Crystal	Space group	System	Method	Remark	Result
bare GaAs(110)	-	band of the antisymmetric C-H stretch of CH3 bonded to N (the higher in wavenumber of 2 such; 2 modes per cell) at the reacting site after the step SiMe3(NMe2) → SiMe3* + NMe2*, 1.4 nm² per periodic cell	PBEsol	the product may have lower forms	harmonic wavenumber (intensity-weighted mean) 2980 cm-1
amorphous La2Si2O7	-	reaction La-O + H2S → La-SH + H-O of one molecule with one La-O bond, at one 2.64 Å bond picked for a low transition state and for a low product, with the attacked La bonded to 9 O, and the leaving O to 3 La at angles of 95° and 138° to the bond, at the transition state	r2SCAN+rVV10	a learned potential made the glass; other bonds change too; the attacked bond doesn't fully break	imaginary wavenumber with the rest of the glass held still 99 cm-1; distance from the attacked La to the leaving O 2.86 Å; distance from the attacked La to the molecule's S 3.55 Å; distance from the molecule's S to the transferred H 1.35 Å; distance from the leaving O to the transferred H 2.17 Å
the reaction Al(CH3CH(CH2)CH3)2(Me-amd)* → Al(CH3CH(CH2)CH3)(Me-amd)* + CH3CH(CH2)CH3* on Al-terminated NiAl(100)	-	Me-amd: N,N'-dimethylacetamidinate	rev-vdW-DF2	the saddle is mainly another motion than the bond's breaking	Al-C distance in the transition state (breaking bond) 2.20 Å; magnitude of the transition state's imaginary frequency (rigid slab) 57 cm-1; zero-point correction to the forward barrier -0.02 eV
iridium (100) surface, bare before adsorption, with 6.8 × 10¹⁴ I atoms/cm² adsorbed	-	1.18 nm² slab cell	rev-vdW-DF2//r2SCAN+rVV10	r2SCAN+rVV10 missed its lab check on level shifts	work function 4.62 eV; change in work function from the unmodified surface -1.18 eV
Si(100)-(2×1):Cl with one Cl on each dimer atom	-	etch step (*Si)2(*SiCl)SiCl + Cl(g) → (*Si)2SiCl2 + *SiCl• (Cl• breaking the Si-Si dimer bond; biaxially strained by +2%), 1.23 nm² slab cell	rev-vdW-DF2//r2SCAN+rVV10	not checked against measurements; the product isn't quite the equation's; without the halogen atom's spin-orbit coupling	reaction energy (from the separated reactants to the product, at the best site found) -1.89 eV
C	Fd-3m	Pt on C's site, charge +1, spin 1/2, about C3v symmetry, nucleus: C with 4 C at 1.52 to 1.54 Å, 3.65 Å from the atom with the most spin, mean of 3 alike	HSE06	-	principal ¹³C hyperfine value (smallest in size) 5.85 MHz; principal ¹³C hyperfine value (middle in size) 5.94 MHz; principal ¹³C hyperfine value (largest in size) 9.50 MHz; core-polarization part of the isotropic ¹³C hyperfine coupling -0.93 MHz
amorphous Ga-Zn oxide (Ga:Zn = 1:2)	-	O atom (bonded to 2 Ga and 1 Zn at 1.80 to 2.07 Å), defect-free, quenched sample 3	LAK on r2SCAN geometries	such values missed their lab check; a learned potential made the glass	quadrupole coupling C_Q of ¹⁷O 4.46 MHz
rhenium cluster (n = 4) on a bare monoclinic-phase HfO<sub>2</sub>(-111) substrate	-	lowest total energy among the structures sampled, no cluster-surface reaction	rev-vdW-DF2	the same calculation in r2SCAN+rVV10 missed its lab check; rests on an intact structure that is metastable against reacting with the surface	binding energy per atom against isolated adatoms (positive if bound) 2.83 eV; energy to detach one atom as an isolated adatom 4.07 eV; energy per atom relative to the bulk metal 3.07 eV; binding energy per atom against free atoms (positive if bound) 5.01 eV; energy to split into adsorbed clusters of 2 and 2 atoms 4.85 eV
glassy InGaZnO<sub>4</sub>	-	reaction Zn-O + NH3 → Zn-NH2 + H-O of one molecule with one Zn-O bond, at one 1.95 Å bond picked for a low transition state and for a low product, with the attacked Zn bonded to 4 O, and the leaving O to 2 Zn, 1 Ga and 1 In at angles of 90°, 104° and 157° to the bond, at the transition state	r2SCAN+rVV10	a learned potential made the glass; other bonds change too; the attacked bond doesn't fully break; a higher saddle may lie on the way	Bader charge of the attacked Zn 1.32 e; Bader charge of the leaving O -1.29 e; Bader charge of the molecule's N -1.28 e; Bader charge of the transferred H 0.63 e
β-Si<sub>3</sub>N<sub>4</sub>	-	Rh<sub>i</sub> defect, charge 0, spin 1/2, about C1 symmetry, nucleus: Si with 4 N at 1.73 to 1.75 Å, 2.72 Å from the atom with the most spin	PBEsol on HSE06 geometries	-	net spin on the atom (in its Voronoi cell) -0.002 electrons
amorphous InGaO_x (In/Ga = 1/1)	-	In atom (bonded to 5 O; to 4 O without the defect; 3.93 Å from the defect) at interstitial H (charge -1; as H on metal; nearest metals In at 1.8 Å, In at 2.0 Å, Ga at 3.1 Å, Ga at 3.5 Å and Ga at 3.7 Å)	LAK on r2SCAN geometries	such values missed their lab check, which had only other elements; a learned potential made the glass; usually not the lowest form at this charge	quadrupole coupling C_Q of ¹¹⁵In -225 MHz
rutile TiO<sub>2</sub>	-	Os<sub>Ti</sub> defect, charge -1, spin 1/2, about C2h symmetry, nucleus: O with 3 Ti at 1.92 to 2.03 Å, 4.09 Å from the atom with the most spin, mean of 4 alike	DD-PBE0 on HSE06 geometries	-	isotropic ¹⁷O hyperfine coupling a -0.30 MHz; axial ¹⁷O hyperfine coupling b (A∥ = a + 2b) -0.27 MHz; net spin on the atom (in its Voronoi cell) 0.001 electrons